DFT results

r2SCAN meta-GGA predicts that Mn2Pd3Au4 in C2/m has a shear elastic modulus of 46.5 GPa, an elastic modulus of 127 GPa, a Poisson ratio (ν) of 0.36, a crystallographic density Dx of 14 g/cc, a bulk modulus (K) of 152 GPa and a universal anisotropic index of 0.88.